Calculated properties

Task: estimate the HSE06 result for the cubic AlAs(110)/tetragonal CuGaSe2(110) interface (remark: this method missed its lab check).
Answer: conduction band step from CuGaSe2 to AlAs 0.53 eV

Q: What does r2SCAN+rVV10 with dielectric-dependent hybrid r2SCAN band edges give for the tetragonal CuAlSe2(110)/cubic AlAs(110) interface (remark: this method missed its lab check)?
A: The conduction band step from AlAs to CuAlSe2 is 0.20 eV.

Task: estimate the r2SCAN+rVV10 with HSE06 band edges result for the cubic Ge(110)/tetragonal CuGaSe2(110) interface (remark: this method missed its lab check).
Answer: conduction band step from CuGaSe2 to Ge 0.26 eV

Task: estimate the HSE06 result for the cubic AlP(110)/tetragonal CuGaSe2(110) interface (remark: this method missed its lab check).
Answer: conduction band step from CuGaSe2 to AlP 0.20 eV